DFT results

We ran RPBE on the hop of a host Al atom into an adjacent Al vacancy in Al8 Mo3 (C2/m, no. 12) (initial site Al 4i (NN: Al, 2.68 Å), final site Al 4i (NN: Al, 2.68 Å), 2.68 Å apart, fractional Δr = (-0.05, -0.5, 0.18), unit cell with β = 101°) (remark: not checked against measurements) and found that its activation barrier for the jump is 0.26 eV and its saddle-point energy relative to the final state of the forward jump is 0.72 eV.
We ran PBEsol ΔSCF on r2SCAN+rVV10 geometries on a surface Ga atom (bonded to 3 As, and to Cl of the adsorbate; 0.3 Å below the adsorbate-free surface's top heavy atom) beside the adsorbed product of the step MoO2Cl2 → MoO2Cl* + Cl* on bare (110) face of GaAs (θ = 0.74 nm⁻²) (remark: its lab check passed, but had no case like this; the product may have lower forms) and found that its EB(Ga 2p3/2) − EB(substrate Ga 2p3/2) is 0.21 eV.